{"formula": "Au5In4Bi", "sg": "P3m1", "xc": "LDA+SOC", "remark": "doubtful: it includes the strain energy of another functional's geometry", "heat of formation [eV atom⁻¹]": -0.07}
{"formula": "Pb2SSe", "sg": "R-3m", "xc": "GGA-PBEsol", "heat of formation [eV atom⁻¹]": -0.54}
{"formula": "TiBi", "sg": "Pm-3m", "xc": "r²SCAN", "heat of formation [eV atom⁻¹]": 0.05}
{"formula": "Cd3Cu2O5", "sg": "Immm", "xc": "RPA@r2SCAN", "heat of formation [eV atom⁻¹]": -0.91}
{"formula": "Hf5N4", "sg": "I4/m", "xc": "r²SCAN", "heat of formation [eV atom⁻¹]": -1.80}
{"formula": "Pb3Zn2Sn3S8", "sg": "Cm", "xc": "PET-OMAD-S (machine-learned potential)", "heat of formation [eV atom⁻¹]": -0.49}
{"formula": "HfPtSSe3", "sg": "Pm", "xc": "MACE-MPA-0+D3(BJ) (machine-learned potential)", "heat of formation [eV atom⁻¹]": -0.84}
{"formula": "Sc4Pt3Zn", "sg": "P4/mmm", "xc": "LDA", "remark": "doubtful: it includes the strain energy of another functional's geometry", "heat of formation [eV atom⁻¹]": -1.03}